Calculated properties

* melt-quenched amorphous InGaZnO4 (quench rate 3 K/ps), O atom (bonded to 2 In and 2 Ga; 1.99 Å from the defect) at an O vacancy holding two H (charge +2; as one H on metal and a hydroxyl; the missing O was bonded to 3 Ga; nearest metals Ga at 1.6 Å, Ga at 2.1 Å, Ga at 2.7 Å, Ga at 2.9 Å and In at 3.4 Å): DFT (r2SCAN) (remark: not checked against measurements; a learned potential made the glass; includes a lasting rearrangement of the glass; without the cell's charged background, about 0.2 eV higher per unit of positive charge; with the core hole its sign may differ) initial-state O 1s binding-energy shift (relative to its element's mean in the defect-free film) 0.01 eV, initial-state O 1s binding-energy shift (relative to the same atom without the defect) 0.49 eV